Simulation summary

Q: What does r²SCAN with HSE06 band edges give for the point defect Ba_Al in CuAu-ordered GaAlAs2 (#115) (ordered alloy, chemical potentials referenced to the elemental phases) (remark: not converged with the cell's size; not checked against measurements)?
A: The formation energy with Fermi level in mid gap is 1.92 eV and the most stable charge with Fermi level in mid gap is -1 e.

Task: estimate the DD-PBE0 result for F on O's site in amorphous InGaZnO4 of low density (5.24 g/cm³) (at an O site originally bonded to Zn at 1.99 Å, Zn at 2.00 Å, In at 2.05 Å, In at 2.16 Å) (remark: a learned potential made the glass; not checked against measurements; one site in one model; includes a lasting rearrangement of the glass).
Answer: Fermi level, counted upwards from the conduction band minimum, at which the ion takes two electrons and parts into a neutral O vacancy and a distant ion (charge +1) 0.05 eV

Task: estimate the harmonic transition-state theory on optB88-vdW//rev-vdW-DF2 result for the reaction Ir(cod)(Cp)* → Ir(cyclo[CCHCHCHCH])(cod)* + H* on Ir(211) precovered with 1.6 (Cp) per nm² (1.82 nm² cell, cod: 1,5-cyclooctadiene) (remark: the same calculation in rev-vdW-DF2 missed its lab check on clean surfaces' barriers; the barrier may be far too high, as the path may not begin at the reactant's lowest pose; any barrier to entering the layer is left out; may be too fast, as any rise to the separated fragments isn't counted).
Answer: log10 of the reaction probability per collision from the gas (300 °C, if the layer doesn't block it) 0.0

Task: estimate the PBE0-D3(BJ)//ωB97X-D3(BJ) result for the gas-phase dissociative electron attachment e⁻ + Co(CO)(NO)(NMe3) → Co(CO)(NMe3) + NO⁻ (remark: not checked against measurements).
Answer: thermochemical threshold energy at 0 K 1.67 eV

Task: estimate the LAK on r²SCAN geometries result for an H atom (neighbours Ga at 1.63 Å (which has 3 O), In at 1.99 Å (4 O); nearest O at 2.45 and 2.65 Å) at an O vacancy holding one H (charge 0; as H on metal; the missing O was bonded to 1 In and 2 Ga; nearest metals In at 2.1 Å, Ga at 2.1 Å, Ga at 2.2 Å, Ga at 3.1 Å and In at 3.4 Å) in amorphous In-Ga oxide (In:Ga = 1:1) (remark: a learned potential made the glass; this form is never the stable one in HSE06).
Answer: net s spin on the atom (in its PAW sphere) 0.007 electrons

Task: estimate the harmonic transition-state theory on RPBE//rev-vdW-DF2 result for the reaction Ru(EtCp)(dmpd)* → Ru(CH3C(CH2)CHC(CH2)CH2)(EtCp)* + H* on Ru(10-15) precovered with 11.8 H per nm² (1.69 nm² cell, dmpd: 2,4-dimethylpentadienyl) (remark: may be too fast, as any rise to the separated fragments isn't counted; the reactant is unbound in this method, so this means little).
Answer: log10 of the forward rate constant in s⁻¹ (200 °C) 4.8, log10 of the forward rate constant in s⁻¹ (300 °C) 6.2 and log10 of the forward rate constant in s⁻¹ (400 °C) 7.2

Task: estimate the transition-state theory on HSE06-D3(BJ)//r²SCAN+rVV10 result for the reaction O-AlMe(OiPr)* + H2O2 → O-Al(OMe)(OiPr)* + H2O (oxidant's insertion; following O-H* + AlMe2(OiPr) → O-AlMe(OiPr)* + CH4; the grafted Al is bonded to one O and one OH of the surface) on hydroxylated α-Al2O3(0001), with 15.3 bridging OH per nm² (1.37 nm² cell) (remark: not checked against measurements).
Answer: log10 of the rate constant of crossing the barrier in s⁻¹ (from the adsorbed state, 400 °C) 5.3

Task: estimate the RPBE//rev-vdW-DF2 result for Al/Ru-terminated RuAl(110) with adsorbed CN (remark: the same calculation in rev-vdW-DF2 missed its lab check).
Answer: formation energy (against CH4(g), NH3(g) and H2(g)) 2.37 eV

Q: What does r²SCAN on HSE06 geometries give for C on O's site next to interstitial Cu in alpha-quartz SiO2 (P3221) (charge +2, spin 1/2, about C1 symmetry, nucleus: Cu with 2 O at 1.86 to 1.89 Å and 1 C at 2.11 Å, part of the defect, 2.11 Å from the atom with the most spin) (remark: not checked against measurements; may be spin-contaminated)?
A: The quadrupole coupling eQVzz/h of ⁶³Cu is 66.1 MHz.

Task: estimate the PBE0-D3(BJ) on r²SCAN+rVV10 geometries result for the reaction Al-O + CH3OH → Al-OCH3 + H-O of one molecule with one Al-O bond in amorphous LaAlO3 (at one 1.72 Å bond picked for a low transition state, with the attacked Al bonded to 4 O, and the leaving O to 1 Al and 2 La at angles of 103° and 143° to the bond) (remark: barely checked against measurements; a learned potential made the glass; other bonds change too; probably about 0.2 eV too low, to judge by coupled cluster on molecules; the search is unsure in glasses with a metal; includes the molecule's move from another atom, where it may react more easily; the attacked bond doesn't fully break; a higher saddle may lie on the way).
Answer: activation barrier (from the molecule's lowest state beside the bond) 0.55 eV

Task: estimate the ωB97M-V/SMD//B3LYP-D4 result for aqueous germanium–germanium bond oxidation in the GeH2(GeH3)–GeH3 cluster model of Ge with peracetic acid as the oxidant (3 additional explicit water molecules, 1 M etchant, single-step oxidation) (remark: this method missed its lab check; probably too high, as this functional overestimates saddles with a long O-O bond; ωB97M-V's barriers for Ge and SiGe are far above those from measured etch rates).
Answer: continuum solvation part of the Gibbs energy barrier at 25 °C -15.2 kJ/mol, zero-point part of the Gibbs energy barrier at 25 °C -1.5 kJ/mol and thermal enthalpy part of the Gibbs energy barrier at 25 °C 4.3 kJ/mol

Q: What does r²SCAN+rVV10 give for Ti(NMe2)4 adsorbed on bare hexagonal La2O3(0001) (not dissociated, surface concentration 0.83E14 cm-2)?
A: The net Bader charge on the adsorbate is -0.09 e and the vacuum level shift on adsorption is -0.22 eV.